DFT results

At the DFT (r2SCAN) level, an In atom (bonded to 6 O; 3.40 Å from the defect) at an O vacancy holding one H (charge -1; as H on metal; the missing O was bonded to 3 Ga; nearest metals Ga at 1.9 Å, Ga at 2.4 Å, Ga at 2.5 Å, Ga at 2.7 Å and Zn at 3.4 Å) in InGaZnO4 quenched into the amorphous state at 3 K ps⁻¹ (remark: such values missed their lab check, which had only other elements; a learned potential made the glass; it may ionize in a larger cell; metals trap two of the electrons, and in HSE06 such forms are almost never as stable as charge +1) shows a quadrupole coupling C_Q of ¹¹⁵In of -213 MHz and a field-gradient asymmetry η of 0.77.